Simulation summary

Crystal  Case  Theory  Remark  Orders of magnitude by which uptake on Co(0001) is faster than on SiO₂ at 150 °C  Orders of magnitude by which uptake on Co(0001) is faster than on SiO₂ at 250 °C
clean Co(0001) vs. amorphous SiO₂ with 4.1 OH/nm²  initial uptake of HfCl4 after the inhibitor (dimethylamino)trimethylsilane (100 Pa; a full layer wherever it stays), precursor at 10 Pa  transition-state theory on optB88-vdW//r2SCAN+rVV10 (no better than guessing on published processes)  r2SCAN+rVV10 missed its lab check on sticking probabilities; first steps on ideal surfaces, not a film's selectivity; one patch of a glass that a learned potential made; the slab has a lower form; this approach missed its lab check on selectivity; uptake on Co(0001) is rough; uptake on SiO2 may be too high  12.7  11.2